Computed values

Within HSE06, vacant O site near the junction of Al2O3 with the (001) surface of Ge (within the amorphous Al2O3 layer, 6.0 Å from its boundary with the upper (001) face of Ge (interface 1), bonded neighbors of the site: 3 Al) (remark: one site in one model; one charge is only metastable; includes a wider rearrangement of the stack; not converged with the cell's size; a lower structure may be missing; this method missed its lab check) is found to have a (+2/0) charge transition level above the a-Al2O3 VBM of 4.71 eV and an E_C − E_t (+2/0, a-Al2O3) of 0.73 eV. The sodium–sodium complex (Na_Mg–Na_Mg) in magnesium oxide (MgO) (Fm-3m) (charge 0, spin 1, about D2h symmetry, nucleus: Mg with 6 O at 2.07 to 2.19 Å, 2.19 Å from the atom with the most spin, mean of 4 alike) was studied in HSE06 (remark: HSE06, which gave the structure, may spread the hole too far; the isotropic part lacks core polarization), where its smallest-magnitude principal value of the ²⁵Mg hyperfine tensor equals 0.76 MHz, its ²⁵Mg HFC principal component A_ii (middle in magnitude) equals 1.02 MHz and its principal value of A(²⁵Mg) with the greatest magnitude equals 1.10 MHz. The yttrium–carbon complex (Y_Zr–C_O) in ordered Hf0.5Zr0.5O2 (Pc) (polar orthorhombic phase, Hf and Zr in alternate (001) planes, charge +2, at a 4-fold site of O, C1 symmetry, local vibrational mode: the highest of 2) was studied in r²SCAN, where its mode kinetic energy fraction on the defect C equals 0.60, its proportion of the vibrational mode's kinetic energy carried by an O neighbour 1.39 Å away from the C of the defect (greater share of 2 such neighbours) equals 0.20 and its kinetic energy distribution (KED) fraction for the more weakly contributing of 2 O atoms located 1.39 Å from the defect C equals 0.19. An O atom (bonded to 1 In and 3 Zn; 3.63 Å from the defect) at interstitial H (charge -1; as a hydroxyl; nearest metals Zn at 2.5 Å, Zn at 2.6 Å, Ga at 2.7 Å, In at 2.7 Å and In at 2.8 Å) in amorphous InGaZnO_x (In/Ga/Zn molar ratio 5/1/6) was studied in r²SCAN (remark: not checked against measurements; a learned potential made the glass; it may ionize in a larger cell; metals trap two of the electrons, and in HSE06 such forms are almost never as stable as charge +1; includes a lasting rearrangement of the glass; without the cell's charged background, about 0.2 eV higher per unit of positive charge; with the core hole its sign may differ), where its O 1s binding energy shift in the initial-state approximation, relative to the O mean in the pristine film equals 0.31 eV and its initial-state contribution to the O 1s binding energy shift, referenced to the same atom with no defect present equals 0.15 eV.